Simulation summary

crystal	case	theory	minimum Ni–F Wiberg bond order	WBI_max(Ni–F)	WBI(Ni–OH₂)
[NiF4(H2O)2]⁻ dissolved in water	octahedral, one unpaired electron	ωB97M-V/SMD//B3LYP-D4 with no outer waters	0.37	0.38	0.16